First-principles data

r²SCAN+U run on CaV2SiO6 (No. 9) finished: largest atomic moment = 1.59 μB, magnetisation = 0.40 T, lead of parallel spins over the best other order = 2 meV per magnetic atom
DD-r²SCANH with spin-orbit coupling run on chalcopyrite-type zinc silicon diphosphide finished: excess of the least direct gap over the band gap by DD-r2SCANH = 0.00 eV
r²SCAN+rVV10 run on Bi2HgTe3 (No. 164) finished: density = 8.19 g/cm³, energy above competing phases = 21 meV/atom, cohesive energy = 2.43 eV/atom, states at Fermi level = 0.03 per eV per atom
r²SCAN+rVV10 run on MgGa2S4 (magnesium gallium sulfide) (No. 82) finished: formation energy = -1.08 eV/atom
r2SCAN meta-GGA run on EuBeTaO5 (No. 15) finished: density = 7.48 g/cm³, cohesive energy = 6.62 eV/atom
DFT (PBEsol) run on Ca3HgTl (Pmc21), compare: mixture finished: band gap in PBEsol = 0.00 eV
r²SCAN+U run on Li2NiMnO4 (No. 13) finished: volume = 8.4 Å³/atom
DFT (PBE) run on HfIr (No. 62) finished: volume = 18.2 Å³/atom
r2SCAN meta-GGA run on K6TiTe4 (No. 186) finished: density = 2.95 g/cm³, energy above competing phases = 22 meV/atom, cohesive energy = 2.86 eV/atom
HSE06 hybrid DFT run on Li2CuTaSe4 (P-42m) finished: magnetic moment = 0.00 μB/atom
r²SCANh run on K4HgO2F2 (No. 139) finished: formation energy = -1.95 eV/atom
r2SCAN meta-GGA run on Rb8Rh2O9 (P-1) finished: calculated band gap = 1.23 eV